DFT results

RPBE predicts that P substituting for Al at the Σ5 (310)[001] symmetric tilt grain boundary in L1_2-Al3Sc (1 solute atom per 1.06 nm²) (remark: not checked against measurements) has a segregation energy from a substitutional site in bulk Al3Sc (negative if bound) (most stable site) of -1.01 eV.